Computed values

HSE06 hybrid DFT predicts that monoclinic V₂O₃ has a phonon mean free path at which the normalized cumulative κ_L reaches 0.5 (BTE with HSE06, T = 300 K) of 47.4 nm, a relative weight of the four-phonon channel in the scattering of phonons that carry heat, from HSE06-based Boltzmann transport at 300 K of 2.4 % and a relative increase in HSE06 κ_ph at T = 300 K with all elements monoisotopic of 0.06 %.
HSE06 hybrid DFT gives scheelite-type EuMoO₄ a phonon mean free path at which the normalized cumulative κ_L reaches 0.5 (BTE with HSE06, T = 300 K) of 14.1 nm and a relative weight of the four-phonon channel in the scattering of phonons that carry heat, from HSE06-based Boltzmann transport at 300 K of 7.8 %.
HSE06 hybrid DFT predicts that Na₃Cu₂FeO₆ (C2/m, No. 12) has a phonon mean free path at which the normalized cumulative κ_L reaches 0.5 (BTE with HSE06, T = 300 K) of 25.6 nm, a relative weight of the four-phonon channel in the scattering of phonons that carry heat, from HSE06-based Boltzmann transport at 300 K of 5.9 % and a HSE06 lattice thermal conductivity for 50 nm grains normalized to the bulk value at 300 K of 61.8 %.
HSE06 hybrid DFT gives GdMn3V4O12 (Im-3) a phonon mean free path at which the normalized cumulative κ_L reaches 0.5 (BTE with HSE06, T = 300 K) of 3.2 nm and a relative weight of the four-phonon channel in the scattering of phonons that carry heat, from HSE06-based Boltzmann transport at 300 K of 7.0 %.
HSE06 hybrid DFT predicts that CaNi₃(CO₃)₄ (R32, No. 155) has a phonon mean free path at which the normalized cumulative κ_L reaches 0.5 (BTE with HSE06, T = 300 K) of 13.0 nm and a relative weight of the four-phonon channel in the scattering of phonons that carry heat, from HSE06-based Boltzmann transport at 300 K of 30.0 %.
HSE06 hybrid DFT predicts that Bi₂FeGaO₆ (P1, No. 1) has a phonon mean free path at which the normalized cumulative κ_L reaches 0.5 (BTE with HSE06, T = 300 K) of 17.8 nm and a relative weight of the four-phonon channel in the scattering of phonons that carry heat, from HSE06-based Boltzmann transport at 300 K of 21.7 %.
HSE06 hybrid DFT gives FeO (C2/c, No. 15) a phonon mean free path at which the normalized cumulative κ_L reaches 0.5 (BTE with HSE06, T = 300 K) of 15.6 nm, a relative weight of the four-phonon channel in the scattering of phonons that carry heat, from HSE06-based Boltzmann transport at 300 K of 8.1 % and a relative increase in HSE06 κ_ph at T = 300 K with all elements monoisotopic of 0.26 %.
HSE06 hybrid DFT predicts that Ni₂GeO₄ (Fd3̄m, No. 227) has a phonon mean free path at which the normalized cumulative κ_L reaches 0.5 (BTE with HSE06, T = 300 K) of 188.6 nm and a 4ph share of heat-carrying phonon scattering at T = 300 K in HSE06 of 3 %.
HSE06 hybrid DFT gives La₃MoO₆ (R3̄, No. 148) a phonon mean free path at which the normalized cumulative κ_L reaches 0.5 (BTE with HSE06, T = 300 K) of 96.1 nm and a relative weight of the four-phonon channel in the scattering of phonons that carry heat, from HSE06-based Boltzmann transport at 300 K of 3.1 %.
HSE06 hybrid DFT predicts that Mg2NiTa2O8 (C2/c) has a phonon mean free path at which the normalized cumulative κ_L reaches 0.5 (BTE with HSE06, T = 300 K) of 34.2 nm and a relative weight of the four-phonon channel in the scattering of phonons that carry heat, from HSE06-based Boltzmann transport at 300 K of 5.0 %.
HSE06 hybrid DFT gives GaZrSe (P4/nmm, No. 129) a phonon mean free path at which the normalized cumulative κ_L reaches 0.5 (BTE with HSE06, T = 300 K) of 19.6 nm and a relative weight of the four-phonon channel in the scattering of phonons that carry heat, from HSE06-based Boltzmann transport at 300 K of 11.0 %.
HSE06 hybrid DFT predicts that FeAs₂O₆ (P3̄1m, No. 162) has a phonon mean free path at which the normalized cumulative κ_L reaches 0.5 (BTE with HSE06, T = 300 K) of 39.1 nm and a relative weight of the four-phonon channel in the scattering of phonons that carry heat, from HSE06-based Boltzmann transport at 300 K of 5.6 %.
HSE06 hybrid DFT gives TiV₂O₄ (Fd3̄m, No. 227) a phonon mean free path at which the normalized cumulative κ_L reaches 0.5 (BTE with HSE06, T = 300 K) of 82.3 nm, a relative weight of the four-phonon channel in the scattering of phonons that carry heat, from HSE06-based Boltzmann transport at 300 K of 8.4 % and a HSE06 lattice thermal conductivity for 50 nm grains normalized to the bulk value at 300 K of 40.2 %.
HSE06 hybrid DFT gives Sc₃AsTe₃ (P2₁/m, No. 11) a phonon mean free path at which the normalized cumulative κ_L reaches 0.5 (BTE with HSE06, T = 300 K) of 36.7 nm and a relative weight of the four-phonon channel in the scattering of phonons that carry heat, from HSE06-based Boltzmann transport at 300 K of 5.3 %.
HSE06 hybrid DFT gives LiSnP (R3̄m, No. 166) a phonon mean free path at which the normalized cumulative κ_L reaches 0.5 (BTE with HSE06, T = 300 K) of 23.4 nm and a relative weight of the four-phonon channel in the scattering of phonons that carry heat, from HSE06-based Boltzmann transport at 300 K of 7.9 %.
HSE06 hybrid DFT predicts that CuZn2V2O8 (P-1) has a phonon mean free path at which the normalized cumulative κ_L reaches 0.5 (BTE with HSE06, T = 300 K) of 38.7 nm and a relative weight of the four-phonon channel in the scattering of phonons that carry heat, from HSE06-based Boltzmann transport at 300 K of 9.0 %.
HSE06 hybrid DFT predicts that AgNi₂TeO₆ (P1, No. 1) has a phonon mean free path at which the normalized cumulative κ_L reaches 0.5 (BTE with HSE06, T = 300 K) of 40.7 nm and a relative weight of the four-phonon channel in the scattering of phonons that carry heat, from HSE06-based Boltzmann transport at 300 K of 9.4 %.
HSE06 hybrid DFT predicts that La₂GaP (Cmcm, No. 63) has a phonon mean free path at which the normalized cumulative κ_L reaches 0.5 (BTE with HSE06, T = 300 K) of 29.6 nm and a relative weight of the four-phonon channel in the scattering of phonons that carry heat, from HSE06-based Boltzmann transport at 300 K of 8.4 %.
HSE06 hybrid DFT gives VO (Pmmn, No. 59) a phonon mean free path at which the normalized cumulative κ_L reaches 0.5 (BTE with HSE06, T = 300 K) of 69.8 nm, a relative weight of the four-phonon channel in the scattering of phonons that carry heat, from HSE06-based Boltzmann transport at 300 K of 6.4 % and a relative increase in HSE06 κ_ph at T = 300 K with all elements monoisotopic of 0.07 %.
HSE06 hybrid DFT gives TlAgCd₂Se₄ (Cm, No. 8) a phonon mean free path at which the normalized cumulative κ_L reaches 0.5 (BTE with HSE06, T = 300 K) of 44.6 nm and a 4ph share of heat-carrying phonon scattering at T = 300 K in HSE06 of 35.8 %.
HSE06 hybrid DFT gives NiSO₄ (Cmcm, No. 63) a phonon mean free path at which the normalized cumulative κ_L reaches 0.5 (BTE with HSE06, T = 300 K) of 19.8 nm and a relative weight of the four-phonon channel in the scattering of phonons that carry heat, from HSE06-based Boltzmann transport at 300 K of 9.0 %.
HSE06 hybrid DFT predicts that 8H hexagonal BaMnO₃ has a phonon mean free path at which the normalized cumulative κ_L reaches 0.5 (BTE with HSE06, T = 300 K) of 15.7 nm and a relative weight of the four-phonon channel in the scattering of phonons that carry heat, from HSE06-based Boltzmann transport at 300 K of 9.1 %.
HSE06 hybrid DFT gives La2InTe (Cmcm) a phonon mean free path at which the normalized cumulative κ_L reaches 0.5 (BTE with HSE06, T = 300 K) of 28.8 nm and a relative weight of the four-phonon channel in the scattering of phonons that carry heat, from HSE06-based Boltzmann transport at 300 K of 14.4 %.
HSE06 hybrid DFT predicts that HgS (P6₃mc, No. 186) has a phonon mean free path at which the normalized cumulative κ_L reaches 0.5 (BTE with HSE06, T = 300 K) of 47.9 nm and a relative weight of the four-phonon channel in the scattering of phonons that carry heat, from HSE06-based Boltzmann transport at 300 K of 43.1 %.